First-principles data

scalar-relativistic r2SCAN run on two-atom system of uncharged Y and Pt in free space, lowest electronic state found, the interaction energy over the bare nuclei's repulsion (remark: not checked against measurements) finished: screening function χ at an internuclear separation of 0.8 Å = 0.0119, screening function χ at an internuclear separation of 0.9 Å = 0.00804, screening function χ at an internuclear separation of 1 Å = 0.00542
scalar-relativistic r2SCAN run on an isolated pair of neutral Ag and Ba atoms, lowest electronic state found, the interaction energy over the bare nuclei's repulsion (remark: not checked against measurements) finished: screening function χ at an internuclear separation of 0.35 Å = 0.0876, screening function χ at an internuclear separation of 0.4 Å = 0.0698, screening function χ at an internuclear separation of 0.45 Å = 0.0567, screening function χ at an internuclear separation of 0.5 Å = 0.0465, screening function χ at an internuclear separation of 0.6 Å = 0.0312, screening function χ at an internuclear separation of 0.7 Å = 0.0213
scalar-relativistic r2SCAN run on an isolated pair of neutral B and Y atoms, lowest electronic state found, the interaction energy over the bare nuclei's repulsion (remark: not checked against measurements) finished: screening function χ at an internuclear separation of 0.9 Å = 0.0198, screening function χ at an internuclear separation of 1 Å = 0.0133, screening function χ at an internuclear separation of 1.1 Å = 0.00886, screening function χ at an internuclear separation of 1.2 Å = 0.00586, screening function χ at an internuclear separation of 1.3 Å = 0.00382, screening function χ at an internuclear separation of 1.4 Å = 0.00236
scalar-relativistic r2SCAN run on two-atom system of uncharged Mg and In in free space, lowest electronic state found, the interaction energy over the bare nuclei's repulsion (remark: not checked against measurements) finished: screening function χ at an internuclear separation of 0.5 Å = 0.0665, screening function χ at an internuclear separation of 0.6 Å = 0.0457, screening function χ at an internuclear separation of 0.7 Å = 0.0328, screening function χ at an internuclear separation of 0.8 Å = 0.0243, screening function χ at an internuclear separation of 0.9 Å = 0.0174, screening function χ at an internuclear separation of 1 Å = 0.0122